First-principles data

According to ωB97M-V//r²SCAN+rVV10, the reaction O-Hf(OtBu)3* + H2O → O-Hf(OH)(OtBu)2* + tBuOH (co-reactant's ligand exchange; following O-H* + Hf(OtBu)4 → O-Hf(OtBu)3* + tBuOH; the grafted Hf is bonded to two O of the surface) on hydroxylated monoclinic HfO2(-111), with 2.3 terminal OH and 2.3 bridging OH per nm² (1.31 nm² cell) (remark: r2SCAN+rVV10 missed its lab check on barriers; a higher saddle may lie on the way; the barrier may be largely the molecule's release from another site; the saddle may be that of another motion) has an activation energy from the adsorbed state of 1.43 eV, an apparent activation energy (TS relative to the separated reactants) of 0.08 eV and a reverse barrier height with respect to the products in their adsorbed state of 1.56 eV. According to HISS, an O vacancy plus N close to the interface between monoclinic-phase HfO2(001) and amorphous SiO2 (0.6 Å into the amorphous SiO2 from interface 1) (remark: one site in one model; a metastable level in HSE06; the defect moves or rebonds away from this site; includes a wider rearrangement of the stack; the same calculation in HSE06 missed its lab check) has a trap energy above the monoclinic HfO2 valence band, +1/0 transition of 3.77 eV. According to ωB97M-V/SMD//B3LYP-D4, the aqueous oxidation of the Si-H bond of Si(SiH3)F2-H (a cluster model of silicon) by H2O2 with NH3 (3 further explicit waters, etchant at 1 mol/L, its parts already together, multistep oxidation) (remark: this method missed its lab check) has a G(reactant complex) − G(separated reactants) at 25 °C of 24.5 kJ/mol, an activation free energy ΔG‡ from the isolated reactants to TS1 at 25 °C (H transfer with formation of the Si-O bond) of 26.4 kJ/mol, a Gibbs energy of the addition intermediate at 25 °C measured from the isolated reactants of -15.9 kJ/mol and a product-complex free energy at 25 °C, referenced to the free reactants of -474.0 kJ/mol. According to transition-state theory on r²SCAN+rVV10, the reaction O-AlEt(OH)* + H2O → O-Al(OH)2* + C2H6 (co-reactant's ligand exchange; following O-H* + AlEt3 → O-AlEt2* + C2H6 and then O-AlEt2* + H2O → O-AlEt(OH)* + C2H6; the grafted Al is bonded to one O and one OH of the surface) on α-cristobalite SiO2(101) with a single-silanol density of 4.9 nm⁻² (1.63 nm² cell) (remark: this method missed its lab check on barriers) has a log10 of the reaction rate per free site (s⁻¹) from the gas phase at 1 Torr and 300 °C of 0.6, a log10 of the reaction rate per free site (s⁻¹) from the gas phase at 1 Torr and 400 °C of 0.8, a log10 of the first-order rate constant in s⁻¹ for barrier crossing from the adsorbed state at 100 °C of -3.2, a log10 of the first-order rate constant in s⁻¹ for barrier crossing from the adsorbed state at 200 °C of 0.2, a log10 of the first-order rate constant in s⁻¹ for barrier crossing from the adsorbed state at 300 °C of 2.3 and a log10 of the first-order rate constant in s⁻¹ for barrier crossing from the adsorbed state at 400 °C of 3.9. At the r²SCAN with half a core hole level, an O atom (neighbours Zn at 1.94 Å (which has 4 O), In at 2.16 Å (6 O), In at 2.33 Å (6 O), In at 2.34 Å (5 O)) in amorphous In-Ga-Zn oxide (In:Ga:Zn = 3:1:2) (defect-free, quenched sample 7, 1 eV broadening, energy scale calibrated to ZnO's measured peak) (remark: not checked against measurements; a learned potential made the glass) shows an O K-edge σ_abs at peak 1 of 2 of 1.01 Mb and an O K-edge XAS intensity at the top of peak 2 of 2 (as a cross section) of 1.04 Mb. According to HSE, the Cu_i–Sn_Si pair in diamond cubic Si (net spin 0 μB at charge +1 and 1 μB at charge 0) (remark: depends on the cell's size; such energies were too low in their lab check) has a vertical PL energy, conduction band electron captured by the defect at q = +1 of 0.07 eV, a vertical optical ionization energy, electron to the conduction band, initial charge state 0 of 0.08 eV, an E_em^vert (h⁺ capture, initial q = 0) of 1.06 eV and a vertical photoionization energy for hole emission from charge state +1 of 1.07 eV. According to HISS, interstitial O in amorphous Ga-Zn oxide (Ga:Zn = 1:1) (at a site where it rests at charge 0 as a peroxide ion, with O bonded to Ga at 1.92 Å, Ga at 1.93 Å, and O bonded to Zn at 2.04 Å, Zn at 2.13 Å, Fermi level at the conduction band minimum, against ½O2) (remark: a learned potential made the glass; not checked against measurements, and a related check on crystals missed; a single hole may be bound too weakly; one site in one model; may include the glass's own relaxation; a lower form of another sort isn't counted) has a charged-state formation energy (q = -1) of -0.11 eV. At the HSE level, the Na_Cu–Mg_Cu pair in cuprite Cu2O (in its lowest form at each charge) (remark: not checked against measurements) shows a minimum eigenvalue of the elastic dipole tensor P(q = +1), electron chemical potential at the VBM (positive for a defect that expands the host) of -10.6 eV, an intermediate principal double-force moment of the defect (elastic dipole, positive = expansive), charge +1, Fermi level at the top of the valence band of -7.8 eV and a maximum eigenvalue of the elastic dipole tensor P_ij for q = +1 and E_F = E_VBM (positive = expansive) of -5.3 eV. According to r²SCAN, a Zn atom (bonded to 4 O; 3.93 Å from the defect) at an O vacancy holding two H (charge 0; as two H on metals; the missing O was bonded to 3 In; nearest metals In at 2.1 Å, In at 2.2 Å, In at 2.2 Å, In at 3.0 Å and In at 3.4 Å) in amorphous In-Ga-Zn oxide (In:Ga:Zn = 4:1:1) (remark: such values missed their lab check; a learned potential made the glass) has a ⁶⁷Zn C_Q of -18.0 MHz and an EFG asymmetry parameter η of 0.55. At the r²SCAN level, interstitial B at the coincidence interface of IrAl(110) with O-terminated α-quartz SiO2(0001) (one solute atom per 1.27 nm², matched at 10:6 surface cells, rotated by 0°, SiO2 strained by 1.4% and -0.6%) (remark: this method missed its lab check; an idealized interface, with no sites tried inside the SiO2; the partner has distorted; the host has moments that may be an artifact; the conductor would break within itself first; the fracture surfaces are metastable; the bare oxygen-rich face may have a lower form) shows a Rice-Wang ΔW_sep per solute, solute retained on the cleaved IrAl surface (< 0 embrittling) of 0.64 eV and a change in Griffith work of interfacial separation due to the solute, per unit area, solute on the IrAl free surface after cleavage of 0.08 J/m^2. According to GGA-PBEsol, Ni segregant at the Ta-terminated Mo(110)/WC-type TaN(0001) coincidence interface (one solute atom per 1.05 nm², matched at 15:14 surface cells, rotated by 0.4°, TaN strained by 1.4% and -0.7%) (remark: the same calculation in r2SCAN missed its lab check; an idealized interface, with no sites tried inside the TaN) has a Rice-Wang ΔW_sep per solute, solute retained on the cleaved TaN surface (< 0 embrittling) of -0.50 eV. At the r²SCAN+rVV10 level, a free-standing (112) film of 8 cation layers cut from tetragonal (P42/nmc) Hf0.5Zr0.5O2 (indexed on a 3.6 × 3.6 × 5.2 Å cell, Hf and Zr in alternate planes, with 5 H2O taken up on each face per 37 Å² cell) (remark: not checked against measurements; it may have no barrier to the lower form; some molecules are loosely bound and turn easily; sensitive to the arrangement of H; only metastable) shows a bond length averaged over cation layer 1 counting inward from the surface with the higher vacuum level E_vac of 2.123 Å, a bond length averaged over cation layer 2 counting inward from the surface with the higher vacuum level E_vac of 2.117 Å, a bond length averaged over cation layer 3 counting inward from the surface with the higher vacuum level E_vac of 2.128 Å, a bond length averaged over cation layer 4 counting inward from the surface with the higher vacuum level E_vac of 2.133 Å, a bond length averaged over cation layer 5 counting inward from the surface with the higher vacuum level E_vac of 2.143 Å and a bond length averaged over cation layer 6 counting inward from the surface with the higher vacuum level E_vac of 2.122 Å. At the r²SCAN level, Zr dissolved interstitially in a-SiCN:H with 39% H (charge 0, mean over cells' lowest sites) (remark: this method missed its lab check; the glass is a bond-switching model) shows a nearest-neighbor distance of Zr of 1.93 Å. At the r²SCAN level, an O atom (bonded to 3 Ga; 2.48 Å from the defect) at interstitial H (charge +1; as a hydroxyl; nearest metals Ga at 2.3 Å, Ga at 2.6 Å, Ga at 2.7 Å, Ga at 2.7 Å and Ga at 2.9 Å) in a-Ga2O3 (remark: not checked against measurements; a learned potential made the glass; without the cell's charged background, about 0.2 eV higher per unit of positive charge; with the core hole its sign may differ) shows an initial-state oxygen 1s core-electron binding energy minus its mean value in the film without defects of -0.57 eV and an initial-state oxygen 1s core-electron binding energy minus that of the same atom without the defect of 0.14 eV. According to r²SCAN+rVV10//rev-vdW-DF2, the reaction H2O2* → OOH* + H* on Mo(110) precovered with 3.6 PF3 per nm² (1.12 nm² cell) (remark: the same calculation in rev-vdW-DF2 missed its lab check on clean surfaces' barriers; only an estimate, as no saddle converged; a reactant or product has no intact minimum) has an apparent activation energy relative to the gas-phase reactant of -1.03 eV. At the HSE06-D3(BJ)//r²SCAN+rVV10 with a ωB97M-V cluster correction level, the reaction N-H* + Ti(OMe)4 → N-Ti(OMe)3* + MeOH (first ligand exchange) on β-Si3N4(0001) surface with 6.0 NH2/nm² and 6.0 NH/nm² (1.50 nm² cell) (remark: r2SCAN+rVV10 missed its lab check on barriers) shows an activation energy from the adsorbed state of 0.77 eV, a ΔE‡ relative to separated reactants of -0.20 eV, a back-reaction barrier from the surface-bound products of 0.41 eV and an overall barrier E_b (biggest climb from any state to a downstream state, up to and including desorption) of 0.88 eV. According to LAK on r²SCAN geometries, an O atom (bonded to 4 In; 3.81 Å from the defect) at an O vacancy holding one H (charge +1; as H on metal; the missing O was bonded to 1 In, 1 Ga and 1 Zn; nearest metals Ga at 1.9 Å, Zn at 2.2 Å, Zn at 2.7 Å, In at 3.0 Å and Ga at 3.7 Å) in amorphous In-Ga-Zn oxide (In:Ga:Zn = 2:1:2) (remark: such values missed their lab check; a learned potential made the glass) has an electric quadrupole coupling constant C_Q of the O-17 nucleus of -2.97 MHz. According to DLPNO-CCSD(T)/CBS//B3LYP-D4 plus ωB97M-V/SMD solvation, aqueous silicon–hydrogen bond oxidation in the SiH(GeH3)(OH)–H cluster model of SiGe with HO2⁻ as the oxidizing agent (3 further explicit waters, etchant at 1 mol/L, multistep oxidation) (remark: this method missed its lab check) has a largest free energy barrier at 25 °C measured from the reactants or any preceding minimum of 50.7 kJ/mol and a log₁₀(k_TST/s⁻¹) per bond (25 °C, [etchant] = 1 M) of 3.9. According to HISS, V_C near the nitrided SiO2/4H-SiC interface on the polar faces (3.8 Å into the 4H-SiC from interface 1, the Si face, (0001), of 4H-SiC against nitrided SiO2, at a site bonded to 4 Si) (remark: one site in one model; shallow levels aren't counted) has a thermodynamically stable charge state with E_F at the 4H-SiC valence band maximum of 2 e and an equilibrium defect charge with E_F aligned to the bottom of the conduction band of 4H-SiC of -2 e. At the r²SCAN level, Pd migration by the vacancy mechanism in NbSi2 (P6222) (on Nb's site, paired with a vacancy of Nb) (remark: not checked against measurements; an upper bound; activation energies built on it missed their lab check) shows a migration energy along [001] of 4.79 eV, an E_m (3D), upper bound of 5.03 eV and an energy of the highest solute–vacancy exchange transition state above the lowest-energy solute–vacancy pair of 3.55 eV. At the r²SCAN + one-dimensional multiphonon theory with HSE06 coupling level, the F_i–Si_Ga pair in indium gallium zinc oxide (InGaZnO4) (#10) (with its cations ordered, net spin 1 μB at charge +1 and 0 μB at charge 0, in a metastable form at charge 0) (remark: the same atoms are lower as another defect; one vibration describes it poorly; one charge would lose its carrier to a band; from an extrapolated curve; such values missed their lab check badly, and real capture can be far faster) shows a hole trapping cross-section at 300 K, direct multiphonon mechanism, trap charge 0 before capture of 1.8e-19 cm². At the r²SCAN level, S on P's site next to interstitial H in zinc-blende GaP (F-43m) (in its lowest form at each charge) (remark: not checked against measurements) shows a relaxation volume ΔV_rel of the 0 charge state of 6.3 Å3, a slope of the defect formation energy versus biaxial strain in the (001) plane (tensile positive) for charge state 0 of -40 meV/%, a lowest slope of formation energy vs. tensile strain among defect orientations, uniaxial stress along [110], charge 0 of -27 meV/% and a dE_f/dε for uniaxial stress ∥ [110] (ε > 0 in tension, q = 0, max. over orientations) of -11 meV/%. At the PBE0-D3(BJ) on r²SCAN+rVV10 geometries level, the reaction Si-O + NH3 → Si-NH2 + H-O of one molecule with one Si-O bond in Y2Si2O7 (amorphous) (at one 1.67 Å bond picked as typical, with the attacked Si bonded to 4 O, and the leaving O to 2 Si at an angle of 123° to the bond) (remark: the same calculation in r2SCAN+rVV10 missed its lab check on reaction energies; a learned potential made the glass; other bonds change too; the search is unsure in glasses with a metal) shows a reaction energy relative to the gas-phase molecule and the pristine glass (negative = exothermic) of 1.11 eV. According to GGA-PBEsol, polar orthorhombic (Pca21) Hf0.5Zr0.5O2 with Ge on 6.25% of the cation sites and Ti on 6.25% of the cation sites (stress-free, one quasi-random Hf14Zr14Ge2Ti2O64 cell, uniform polarization reversal with the polar and spacer layers swapping roles) (remark: the same calculation in r2SCAN+rVV10 missed its lab check; another path to the same state is lower; real films switch at far lower fields) has an intrinsic coercive field from the maximum slope of the switching path, forward of 8.2 MV/cm and an intrinsic switching field from the maximum slope of the energy path, backward of 8.7 MV/cm. At the r²SCAN+rVV10 level, TiO2 in the rutile structure with Ga on 1 of the Ti sites and Cl on 1 of the O sites in 16 formula units (lowest arrangement found, stress-free, space group Cm, the ideal rutile cell's axes a ≤ b) (remark: this method missed its lab check; the rutile cell can't hold a distortion that may lower it; the cell is polar, so this may be a frozen ferroelectric's response; undoped rutile TiO2 comes out much too soft) shows a soft-mode frequency along the a axis of 73 cm^-1, a soft-mode wavenumber along b of 73 cm^-1, a wavenumber of the soft transverse optical phonon polarised along c of 58 cm^-1, a relative contribution of the soft mode to the lattice dielectric constant along a of 0.19, a soft-mode dielectric strength normalised to the sum over all polar phonons (E ∥ b) of 0.19 and a fractional soft-mode contribution to ε_ion along c of 0.53. At the HISS level, an Cl-containing O vacancy near the interface of a SiO2 layer on Si3N4 (0.2 Å into the amorphous Si3N4 from interface 1) (remark: one site in one model; the defect moves or rebonds away from this site; the same calculation in HSE06 missed its lab check) shows a +1/-1 trap level above the valence band edge of amorphous Si3N4 of 2.52 eV. At the PBEsol ΔSCF on r²SCAN+rVV10 geometries level, a W atom (in Cl2OW; bonded to O and 2 Cl, and to 3 Si and 3 Co of the surface) of reacted WOCl4 (split into Cl2OW (on Co and Si), Cl (on Si) and Cl (on Co and Si)) on bare CoSi2(111), ending in a Si-Co-Si trilayer (coverage 0.91 per nm²) (remark: not checked against measurements; other products may be lower; less sure for a transition metal in a compound) shows a work-function-corrected W 4f7/2 binding-energy shift (φ of the adsorbate-free surface added) relative to W coordinated by O and 4 Cl in the free WOCl4 molecule of -5.35 eV. According to binary-encounter-Bethe (BEB) theory on G0W0 levels//ωB97X-D3(BJ), gaseous NCl (name: nitrogen monochloride) (remark: not checked against measurements) has an electron kinetic energy at the ionisation cross-section peak (E_peak) of 78 eV. According to HSE, Sc_C in Si2CN4 (#41) (remark: less sure for a partly filled d or f shell; the carriers may be the host's own; a charge may not be stable; the host's gap may be too narrow; not checked against measurements) has a trap level E_t − E_v (-/2-) of 4.51 eV and a trap depth E_c − E_t (-/2-) of 1.27 eV. According to PBEsol + SOC + Landauer transport, Mg at the Σ5 (310)[001] symmetric tilt grain boundary in bcc W (substituting for W, 6.3 solute atoms per nm²) (remark: the same calculation in r2SCAN missed its lab check on pure metals' clean boundaries; the solute changed the boundary's structure; may not be converged) has an excess specific resistance relative to the clean boundary of 1.41 fΩ m², an ASR (area-specific resistance) of 2.65 fΩ m², a mean electron reflection probability of 68.2 % and a Landauer conductance per unit cross-sectional area of 0.2569 ×10¹⁵ S/m². According to PBEsol on rescaled r²SCAN geometries, a freestanding 3.08-nm-thick (001)-oriented thin film of platinum silicide (Pt2Si) (#139) (21 atomic layers, both faces Si-terminated, 300 K, current along [110]) (remark: not checked against measurements) has a width-normalised Sharvin conductance G_Sh/W of 14.7 G₀/nm, a ballistic conductance per unit cross-sectional area of 0.372 ×10¹⁵ S/m², a ballistic conductance per area normalized to the bulk value of 0.687 and a conductivity ratio σ/σ_bulk assuming equal, constant relaxation times of 0.521. According to r²SCAN, Si occupying Mo sites at the coincidence-lattice interface of tetragonal MoSi2(110) against Ti-terminated TiN(111) (one antisite atom per 0.71 nm², matched at 4:9 surface cells, rotated by 0.1°, TiN strained by 0.9% and 0.6%) (remark: this method missed its lab check; an idealized interface, with no sites tried inside the TiN; the conductor would break within itself first) has a per-antisite change in the ideal work of separation (Rice–Wang), TiN fracture surface, negative if embrittling of -0.61 eV and a change in W_sep per unit area, antisite on the TiN side after fracture of -0.14 J/m^2.